* a-InGaZnO4 obtained at a quenching rate of 3 K ps⁻¹, O atom (bonded to 1 In, 1 Ga and 2 Zn; 3.25 Å from the defect) at an O vacancy (charge +2; the missing O was bonded to 2 In, 1 Ga and 1 Zn; nearest metals In at 2.3 Å, Zn at 2.4 Å, In at 2.4 Å, Ga at 2.7 Å and Zn at 3.2 Å): r²SCAN (remark: such values missed their lab check; a learned potential made the glass) ¹⁷O quadrupole coupling C_Q (eQV_zz/h) 1.28 MHz, electric field gradient asymmetry parameter 0.73